{"formula": "Sb4Se3", "sg": "R-3m", "xc": "HSE06 + SOC", "undoped Seebeck coefficient at 300 K in the density-of-states scattering model [uV/K]": 3, "undoped Seebeck coefficient at 600 K in the density-of-states scattering model [uV/K]": -10, "undoped Seebeck coefficient at 900 K in the density-of-states scattering model [uV/K]": -5}
{"formula": "FrCuMnF6", "sg": "P-1", "xc": "r2SCAN+U", "average volume per atom [Å^3/atom]": 15.9}